DFT results

formula	space group	system	theory	remark	result
BaNiO2	Cmcm, No. 63	point defect Ir(Ni), substituted fraction x = 1/8	DFT-PBEsol	doubtful	total spin magnetic moment of the cell 0.325 μ_B; maximum atom-resolved spin moment 0.100 μ_B
AlB4Ga3N8	P3m1, No. 156	point defect Si(B) (site 2 of 4), x_Si = 25%	DFT-PBEsol	doubtful	total spin magnetic moment of the cell 0.200 μ_B; maximum atom-resolved spin moment 0.022 μ_B
LaPS	Pnma, No. 62	point defect Si(P), substituted fraction x = 1/8	DFT-r2SCAN	doubtful: the moment doesn't fit the electron count, so bands are partly filled on this k-mesh	total spin magnetic moment of the cell 0.875 μ_B; maximum atom-resolved spin moment 0.150 μ_B
BaCdO7P2	P-1, No. 2	neutral point defect V(P) (site 1 of 2), 44-atom host supercell	r2SCAN+D3(BJ)	-	total spin magnetic moment of the cell 1 μ_B; maximum atom-resolved spin moment 0.324 μ_B
Mo2STe3	P-6m2, No. 187	neutral point defect Mo(Te) (site 1 of 3), 48-atom host supercell	DFT (LDA)	doubtful: the moment doesn't fit the electron count, so bands are partly filled on this k-mesh	total spin magnetic moment of the cell 1.376 μ_B; maximum atom-resolved spin moment 0.940 μ_B
Ca2Nb2O7	Fd-3m, No. 227	point defect Lu(Nb), substituted fraction x = 1/8	DFT-PBEsol	doubtful	total spin magnetic moment of the cell 1.889 μ_B; maximum atom-resolved spin moment 0.346 μ_B
Ba2ZnWO6	Fm-3m	V substituting for W, 1 in 4	DFT-r2SCAN	doubtful	total spin magnetic moment of the cell 0.998 μ_B
O2Si	C2, No. 5	point defect Sb(Si) (site 4 of 4), x_Sb = 12.5%	DFT-r2SCAN	-	total spin magnetic moment of the cell 1 μ_B; maximum atom-resolved spin moment 0.225 μ_B
galena (PbS)	-	point defect Nb(Pb), substituted fraction x = 1/16	optB88-vdW	-	total spin magnetic moment of the cell 2.92 μ_B; maximum atom-resolved spin moment 2.137 μ_B
N7Nb3Ta2V2	P3m1, No. 156	point defect Cl(N) (site 4 of 7), x_Cl = 14.3%	revTPSS	doubtful	total spin magnetic moment of the cell 0.190 μ_B; maximum atom-resolved spin moment 0.182 μ_B
Lu3O7Ta	C2221, No. 20	point defect Pb(Lu) (7-fold site), substituted fraction x = 1/12	vdW-DF-cx	-	total spin magnetic moment of the cell 1 μ_B; maximum atom-resolved spin moment 0.241 μ_B
In2Se5	I4/m, No. 87	neutral point defect V(Se) (4-fold site), 28-atom host supercell	mBEEF	-	total spin magnetic moment of the cell 1.999 μ_B; maximum atom-resolved spin moment 0.269 μ_B
HgMg2Te4Zn	P-4m2, No. 115	point defect Ga(Hg), substituted fraction x = 1/4	DFT (LDA)	doubtful	total spin magnetic moment of the cell 0.004 μ_B; maximum atom-resolved spin moment 0.000 μ_B
MgO3Si post-perovskite	Cmcm, No. 63	point defect As(Si), substituted fraction x = 1/12	DFT-PBEsol	-	total spin magnetic moment of the cell 1 μ_B; maximum atom-resolved spin moment 0.233 μ_B
Ba5Co5O14	P-3m1	La substituting for Ba (6-fold site), 1 in 5	DFT-PBEsol	-	total spin magnetic moment of the cell 10 μ_B; maximum atom-resolved spin moment 2.540 μ_B
wurtzite-derived BeN2Si	-	point defect Sb(Be), substituted fraction x = 1/8	DFT-PBEsol	doubtful: the moment doesn't fit the electron count, so bands are partly filled on this k-mesh	total spin magnetic moment of the cell 0.656 μ_B; maximum atom-resolved spin moment 0.103 μ_B
BrCoTe	Cm, No. 8	neutral point defect V(Br), 36-atom host supercell	r2SCAN+rVV10	-	total spin magnetic moment of the cell 1 μ_B; maximum atom-resolved spin moment 0.712 μ_B
F6Na2Ti	P-31m, No. 162	point defect S(F), substituted fraction x = 1/18	DFT-r2SCAN	-	total spin magnetic moment of the cell 1 μ_B; maximum atom-resolved spin moment 0.661 μ_B
Cs2F6KMo	Fm-3m, No. 225	point defect Ba(Cs), substituted fraction x = 1/6	r2SCAN+D3(BJ)-ATM	-	total spin magnetic moment of the cell 8 μ_B; maximum atom-resolved spin moment 1.949 μ_B
AgO5Se2	P-1, No. 2	neutral point defect Cu(i), 32-atom host supercell	TM	doubtful: a label or description may not fit the structure that was computed	total spin magnetic moment of the cell 0.140 μ_B; maximum atom-resolved spin moment 0.045 μ_B
HgKRbTe	F-43m, No. 216	point defect Ba(K), substituted fraction x = 1/8	MGGAC	doubtful: the moment doesn't fit the electron count, so bands are partly filled on this k-mesh	total spin magnetic moment of the cell 0.557 μ_B; maximum atom-resolved spin moment 0.006 μ_B
alpha-V2O5	Pmmn	Zn substituting for V, 1 in 8	LDA+U	-	total spin magnetic moment of the cell 2.909 μ_B; maximum atom-resolved spin moment 1.645 μ_B
AgErO8W2	C2/m, No. 12	point defect Mo(W) (4-fold site), substituted fraction x = 1/4	revPBE0	-	total spin magnetic moment of the cell 6 μ_B; maximum atom-resolved spin moment 2.958 μ_B
Ir2Pt	Cmcm, No. 63	point defect Co(Pt), substituted fraction x = 1/12	DFT-r2SCAN	doubtful	total spin magnetic moment of the cell 3.185 μ_B
Cr2K2O8Sr	R-3m, No. 166	neutral point defect V(K), 26-atom host supercell	DFT-PBEsol	doubtful	total spin magnetic moment of the cell 0.261 μ_B; maximum atom-resolved spin moment 0.170 μ_B
In2Te5	P1, No. 1	point defect Mn(In) (site 2 of 2), substituted fraction x = 1/8	rVV10	-	total spin magnetic moment of the cell 4 μ_B; maximum atom-resolved spin moment 3.811 μ_B
CsFeF4	P4/nmm	neutral Cs vacancy (site 1 of 2), 24-atom cell	PBEsol+SOC	not the ground state; doubtful: the moment doesn't fit the electron count, so bands are partly filled on this k-mesh	total spin magnetic moment of the cell 18.76 μ_B; maximum atom-resolved spin moment 3.919 μ_B; largest magnitude of the atomic orbital moment μL 0.020 μ_B
Cd7ZnSe5Te3	P3m1	neutral Cd vacancy (site 6 of 7), 48-atom cell	DFT-r2SCAN	doubtful	total spin magnetic moment of the cell 0.137 μ_B; maximum atom-resolved spin moment 0.030 μ_B
BMg3N3	P63/mmc, No. 194	point defect Pd(B), substituted fraction x = 1/8	optB86b-vdW	-	total spin magnetic moment of the cell 1.001 μ_B; maximum atom-resolved spin moment 0.445 μ_B
Br4RaSr	R-3m, No. 166	point defect Bi(Sr), substituted fraction x = 1/4	rSCAN	-	total spin magnetic moment of the cell 1 μ_B; maximum atom-resolved spin moment 0.623 μ_B
La2MoO6	P21/c, No. 14	neutral point defect V(Mo), 36-atom host supercell	DFT-PBEsol	-	total spin magnetic moment of the cell 6 μ_B; maximum atom-resolved spin moment 1.144 μ_B
Cr5KS8	C2/m, No. 12	neutral point defect V(S) (site 2 of 4), 28-atom host supercell	DFT-PBEsol	not the ground state; doubtful: the moment doesn't fit the electron count, so bands are partly filled on this k-mesh	total spin magnetic moment of the cell 29.87 μ_B; maximum atom-resolved spin moment 2.848 μ_B